Calculated properties

LAK on r2SCAN geometries gives InGaZnO<sub>4</sub> (space group R3m) with 4% Ti substitution on the Ga sublattice (4.9×10²⁰ cm⁻³) (crystalline, separate Ga and Zn layers, periodic dopants (q = 0), undoped r2SCAN cell, w/o SOC) (remark: the same calculation in HSE06 missed its lab check) a calculated change in the band gap (undoped host with as many electrons in jellium) of 0.006 eV, a rise of the absorption edge (undoped host with as many electrons in jellium) of 0.773 eV, an optical effective mass (undoped host with as many electrons in jellium) of 0.359 m_e and a unscreened plasma energy (undoped host with as many electrons in jellium) of 1.37 eV. HSE06 on r2SCAN geometries predicts that Si-doped GaAs (F-43m, 8.1×10²⁰ cm⁻³, 3.7% of Ga sites substituted) (periodic dopants in charge state q = 0, undoped lattice parameters from r2SCAN, w/o SOC) (remark: this method missed its lab check) has a calculated change in the band gap (undoped host with as many electrons in jellium) of -0.040 eV.